Calculations on the etch step (*CH2)(*O)2SiF + CH3F(g) → (*O)2SiF2 + *CH2(CH3) (CH3F breaking the Si-C back bond; CH2 in place of one of the site's O neighbours) on α-cristobalite SiO2(101) with 4.9 single silanols per nm² (1.63 nm² cell) with r2SCAN+rVV10 yield a silicon-fluorine distance in the transition-state geometry, for the bond that forms of 1.82 angstrom, a C-C distance at the transition state (a bond that the reaction forms) of 2.75 Å, a fluorine-carbon distance in the transition-state geometry, for the bond that breaks of 2.15 angstrom, a silicon-carbon distance in the transition-state geometry, for the bond that breaks of 1.89 angstrom and a lower bound for the TS imaginary mode (magnitude) of 478 1/cm. Calculations on the etch step (*O)(*Si)(*SiF)SiF + HF(g) → (*Si)(*SiF)SiF2···*OH (HF adding across the Si-O back bond; O inserted in one of its back bonds) on Si(100)(2×1) with two F atoms per dimer (one on each Si) (computational cell spanning 1.18 nm² in the surface plane) with r2SCAN+rVV10 yield a Si-F distance at the transition state (a bond that the reaction forms) of 1.93 Å, a O-H distance at the transition state (a bond that the reaction forms) of 1.15 Å, a fluorine–hydrogen separation in the transition state for the bond that breaks of 1.24 angstrom and a lower-bound value of the transition structure's imaginary frequency of 763 1/cm. With r2SCAN+rVV10, we obtain for the etch step (*Ge)(*GeH)(*Si)SiH + HF(g) → (*GeH)(*Si)SiHF + *GeH (HF breaking the Si-Ge back bond) on hydrogen-passivated Si0.5Ge0.5(100)-2×1 surface with a single H bonded to every dimer atom (initial coordination shell of Si: H at 1.49 Å, Si at 2.36 Å, two Ge at 2.40 and 2.45 Å, rupture of the 2.40 Å bond, supercell area 1.22 nm²) (remark: one random arrangement of the alloy) a Si-F distance at the transition state (a bond that the reaction forms) of 1.94 Å, a Ge-H distance at the transition state (a bond that the reaction forms) of 1.86 Å, a fluorine–hydrogen separation in the transition state for the bond that breaks of 1.11 angstrom, a silicon–germanium separation in the transition state for the bond that breaks of 2.84 angstrom and a lower-bound value of the transition structure's imaginary frequency of 639 1/cm.